1T-SiTe2 | OFR2 | electronic DOS in a window of about ±0.4 eV centered on the Fermi energy: 0.457 states/eV per atom
HfCu2S3 (space group P2_1/m, no. 11), (010) slab, 7.3 Å slab | optB88-vdW | ionization energy: 5.40 eV
Mg4Ra4Sb3PH4 (space group P3m1, no. 156) | PET-MAD-S 1.6 (machine-learned potential) | c44: 18.87 GPa | highest Γ-point phonon frequency of the simulation cell: 1020 cm-1 | energy relative to the composition-weighted average of RaMgPH and RaMgSbH in their P3m1 forms: 3.757 meV per atom | ν_VRH: 0.290 | isotropic aggregate V_P: 3.323 km/s | transverse sound velocity v_t of the polycrystalline aggregate: 1.808 km/s
Pb2SnNiSr (space group I4mm, no. 107) | GGA-PBEsol | electronic DOS in a window of about ±0.4 eV centered on the Fermi energy: 0.405 states/eV per atom | energy relative to the composition-weighted average of SrNiPb3 and SrNiSn3 in their I4mm forms: 9.124 meV per atom
Mo3W2S9Se, neutral V_S (site 6 of 9) in a sheet, simulation box of 30 atoms | HSE (remark: doubtful) | ionization energy: 6.03 eV
NiMgF5 (space group C2/c, no. 15), neutral Mg_i, simulation box of 28 atoms | GGA-PBEsol (remark: not the ground state) | electronic DOS in a window of about ±0.4 eV centered on the Fermi energy: 0.445 states/eV per atom | spin polarization ratio near the Fermi energy: -44.15 % | net magnetic moment of the simulation cell (spin only): 7.977 μB | largest on-site spin moment: 1.817 μB
TiW3 (space group Fm-3m), (110) surface, 8.9 Å film | r2SCAN+SOC (remark: doubtful: it includes the strain energy of another functional's geometry) | surface energy: 3.05 J m-2
beta-PbO2, (100) slab, 12.5 Å slab | HSE | ionization energy: 8.49 eV
Rb4CaCdSn2 (space group C2/m) | optB88-vdW | formation energy from the elements: -0.30 eV/atom
Ti3Ir2Sn3 (space group P-62m), Zr substituting for Ti, 1 in 9 | GGA-PBEsol | electronic DOS in a window of about ±0.4 eV centered on the Fermi energy: 0.714 states/eV per atom
GaInSr2O5 (space group Ima2, no. 46) | GGA-PBEsol | electron band mass: 0.29 m_e
Sn2Au2PdSb2 (space group C2/m, no. 12) | r²SCAN | electronic DOS in a window of about ±0.2 eV centered on the Fermi energy: 0.416 states/eV per atom
half-Heusler MnNiSb (space group F-43m, no. 216), neutral V_Sb, simulation box of 24 atoms | r²SCAN | electronic DOS in a window of about ±0.4 eV centered on the Fermi energy: 0.356 states/eV per atom | spin polarization ratio near the Fermi energy: 34.04 % | net magnetic moment of the simulation cell (spin only): 33.18 μB | largest on-site spin moment: 4.021 μB
In2AlGaCo3 (space group C2/m, no. 12) | PBEsol+DMFT | highest long-lived on-site d-electron moment in the paramagnetic (PM) phase: 0.294 μB | largest instantaneous d-electron local moment: 1.374 μB | effective mass enhancement: 1.637
Ni2PtCo (space group I-4m2, no. 119) | rev-vdW-DF2 | electronic DOS in a window of about ±0.2 eV centered on the Fermi energy: 1.289 states/eV per atom | ⟨v_F⟩: 2.574 10⁵ m/s | spin polarization ratio near the Fermi energy: -64.96 % | largest on-site spin moment: 1.756 μB
GaAlO3 (space group P6_1, no. 169) | HSEsol | absorption edge at α = 10 μm⁻¹: 6.312 eV | 589 nm reflectivity: 5.767 % | optical constant n at 589 nm: 1.632 | extinction coefficient at 589 nm: 0.000 | optical constant n at 193 nm: 1.905 | extinction coefficient at 193 nm: 0.179